DFT results

At the r2SCAN+rVV10 level, Br6GeIn2Sn (space group P4mm) shows a V_zz(In) of 0.27 ×10²¹ V/m², a quadrupole asymmetry parameter for indium of 0.92, an In quadrupolar coupling magnitude of 5.07 MHz, an In NQR frequency ν_NQR (highest line) of 0.784 MHz, a V_zz(Sn) of -3.88 ×10²¹ V/m² and a quadrupole asymmetry parameter for tin of 0.00.
According to r²SCAN, V2MoB4 (space group Immm) has a V_zz(V) of -0.94 ×10²¹ V/m², a quadrupole asymmetry parameter for vanadium of 0.08, a V quadrupolar coupling magnitude of 1.19 MHz, a V NQR frequency ν_NQR (highest line) of 0.254 MHz, a V_zz(Mo) of 4.60 ×10²¹ V/m² and a quadrupole asymmetry parameter for molybdenum of 0.50.
At the r²SCAN level, Ca2Au2Sn (space group Immm) shows a V_zz(Ca) of 1.52 ×10²¹ V/m², a quadrupole asymmetry parameter for calcium of 0.05, a Ca quadrupolar coupling magnitude of 1.50 MHz, a Ca NQR frequency ν_NQR (highest line) of 0.320 MHz, a V_zz(Sn) of -9.39 ×10²¹ V/m² and a quadrupole asymmetry parameter for tin of 0.33.
At the r²SCAN level, chalcopyrite silver gallium diselenide (space group I-42d) shows a V_zz(Se) of -18.8 ×10²¹ V/m² and a quadrupole asymmetry parameter for selenium of 0.79.
According to r²SCAN, Ba6NiAgAu2 (space group R3) has a V_zz(Ni) of 0.05 ×10²¹ V/m², a quadrupole asymmetry parameter for nickel of 0.00, a Ni quadrupolar coupling magnitude of 0.199 MHz, a Ni NQR frequency ν_NQR (highest line) of 0.100 MHz, a V_zz(Ag) of -0.72 ×10²¹ V/m² and a quadrupole asymmetry parameter for silver of 0.00.
At the r2SCAN+rVV10 level, KBeScTe3 (space group Cmcm) shows a V_zz(K) of -0.26 ×10²¹ V/m², a quadrupole asymmetry parameter for potassium of 0.53, a K quadrupolar coupling magnitude of 0.381 MHz, a K NQR frequency ν_NQR (highest line) of 0.199 MHz, a V_zz(Be) of 0.182 ×10²¹ V/m² and a quadrupole asymmetry parameter for beryllium of 0.97.
At the r²SCAN level, La2NSc2Si2 (space group I4/mmm) shows a V_zz(La) of -1.12 ×10²¹ V/m², a quadrupole asymmetry parameter for lanthanum of 0.00, a La quadrupolar coupling magnitude of 5.58 MHz, a La NQR frequency ν_NQR (highest line) of 1.20 MHz, a V_zz(Sc) of -7.87 ×10²¹ V/m² and a quadrupole asymmetry parameter for scandium of 0.13.
According to r²SCAN, O5TaV (space group P4/n) has a V_zz(Ta) of -13.5 ×10²¹ V/m², a quadrupole asymmetry parameter for tantalum of 0.00, a Ta quadrupolar coupling magnitude of 1038 MHz, a Ta NQR frequency ν_NQR (highest line) of 223 MHz, a V_zz(V) of 2.78 ×10²¹ V/m² and a quadrupole asymmetry parameter for vanadium of 0.00.
At the r²SCAN level, As2FeTi3 (space group P-4m2) shows a V_zz(Fe) of -3.34 ×10²¹ V/m², a quadrupole asymmetry parameter for iron of 0.79, a V_zz(As) of -3.45 ×10²¹ V/m², a quadrupole asymmetry parameter for arsenic of 0.96, an As quadrupolar coupling magnitude of 26.0 MHz and an As NQR frequency ν_NQR (highest line) of 14.8 MHz.
At the r²SCAN level, F11Nb2Sr (space group Ibam) shows a V_zz(Sr) of -1.72 ×10²¹ V/m², a quadrupole asymmetry parameter for strontium of 0.42, a Sr quadrupolar coupling magnitude of 12.7 MHz, a Sr NQR frequency ν_NQR (highest line) of 2.09 MHz, a V_zz(Nb) of -8.54 ×10²¹ V/m² and a quadrupole asymmetry parameter for niobium of 0.92.
At the r2SCAN+U level, CrF2MgO8P2V (space group P-1) shows a V_zz(P) of -2.74 ×10²¹ V/m², a quadrupole asymmetry parameter for phosphorus of 0.66, a V_zz(F) of 8.65 ×10²¹ V/m² and a quadrupole asymmetry parameter for fluorine of 0.94.
At the r²SCAN level, Hf2FeCoRh2Al2 (space group P-4m2) shows a V_zz(Co) of 0.45 ×10²¹ V/m², a quadrupole asymmetry parameter for cobalt of 0.00, a Co quadrupolar coupling magnitude of 4.61 MHz, a Co NQR frequency ν_NQR (highest line) of 0.989 MHz, a V_zz(Al) of 0.20 ×10²¹ V/m² and a quadrupole asymmetry parameter for aluminum of 0.91.